First-principles data

Q: What does DFT (PBE) give for Se substituting for Cl (next to 4 Bi, 4 Cl, 4 F and 1 Na) in NaBiF2Cl2 [P4mm] (1 in 8)?
A: The a-axis length is 4.016 angstrom, the c-axis lattice parameter is 6.913 angstrom, the mean dopant–neighbour distance over the 13 closest atoms is 3.152 angstrom and the change in average atomic volume is 1.365 %.

Task: estimate the HSE06@PBE result for the (110) surface of zinc-blende CdS [F-43m] (12.4 Å film).
Answer: ionization potential 6.65 eV
In experiments on CdS (phase not stated), the ionisation energy is 6.7 eV (single crystal, (110) face, 1x1 surface).

Q: What does DFT (PBEsol) give for substitutional vanadium on the Te site in rhombohedral TeSO₆ [R3̄] (1 in 4)?
A: The total magnetization of the cell is 1 μ_B and the max. atomic spin moment m_s is 0.077 μ_B.

Task: estimate the DFT-LDA result for a sheet of HfZrTiSe6 [Cm] (2 layers).
Answer: WF 5.60 eV

Task: estimate the DFT-LDA result for a two-dimensional (2D) nanosheet of monoclinic HfTaSe₄ [P2/m] (1 layer) (remark: doubtful: the k-mesh, or the interpolation on it, may be too coarse).
Answer: near-Fermi-level density of states (DOS, window half-width ≈ 0.2 eV) 0.386 states/eV per atom

Q: What does DFT (PBE) give for the orthorhombic CoNiF₄(0 1 0) surface [Cmmm] (13.3 Å film)?
A: The magnetic moment per atom is 0.83 μB/atom.

Task: estimate the PBE0@PBE result for the chalcopyrite AgGaS₂(1 1 0) surface [I4̄2d] (8.2 Å film).
Answer: ionization potential 7.20 eV

Task: estimate the PBE+D3(BJ) result for the wurtzite ZnSe(101̄0) surface (13.8 Å film).
Answer: EA 3.90 eV
Measurements on ZnSe (F-43m) find an electron affinity of 4.1 eV.